Computed values

H-terminated Si(001)-(2×1) under −3.0% in-plane strain, reaction SiH2(g) + H* → SiH3* (insertion in a surface bond) at a surface Si atom, A = 2.22 nm² per surface cell
functional: ωB97M-V//r²SCAN+rVV10
remark: not checked against measurements; a structure isn't fully relaxed
adsorption energy prior to reaction, negative for binding: -0.93 eV
reaction energy relative to the separated reactants: -2.68 eV